When Fr₂NiCl₆ [Fm3̄m, #225] is calculated with PBEsol, the volume is 30.2 Å³/atom.
We ran LDA on a neutral O vacancy (site 3 of 3) in MgY2ZrO6 [P21/c] (40-atom cell, from the pure elements) (remark: doubtful: it includes the strain energy of another functional's geometry) and found that its formation energy is 7.22 eV.
We ran MS-B86bl on Pd₂In(010) [Pnma, #62] (4.2 Å film) (remark: doubtful: it includes the strain energy of another functional's geometry) and found that its surface energy is 1.27 J/m2.
We ran PBEsol on InGa₃N₃As [Cm, #8] and found that its lowest optical phonon at the zone centre (negative if imaginary) is 70.05 cm⁻¹.